Calculations on ordered Mg0.5Zn0.5Se in R-3m, rhombohedral (-1% uniaxial strain along [0001]) with DFT (PBEsol) yield a lowest ω_opt(Γ) (< 0 if imaginary) of 68.21 cm-1.